Calculated properties

We ran HSE06 on the (100) In4GeS4 surface (space group Pa-3) (top layer S, then 2 In, from the bulk band edges) and found that its ionization potential is 6.43 eV.
We ran HSE06 on the (100) surface of CaCoN (space group P42/mmc) (ending in Co2N over Ca2N, from the bulk band edges) and found that its ionization potential is 4.82 eV.